Calculated properties

Sc2Pt3Al (R-3m), neutral Sc-on-Al antisite, 24-atom cell
functional: MS0
density of states within about 0.4 eV of the Fermi energy: 0.509 states/eV per atom

NbW4Mo5 (P4/mmm)
functional: HSE06
remark: doubtful: it includes the strain energy of another functional's geometry
heat of formation: -0.1 eV/atom